{"formula": "Rb3Nd(BO3)2", "sg": "P-3m1", "xc": "DFT (r2SCAN)", "remark": "4f levels left out", "calculated band gap [eV]": 3.33}
{"formula": "FrAsSe3", "sg": "P2_1", "xc": "hybrid DFT (HSE06)", "calculated band gap [eV]": 2.15}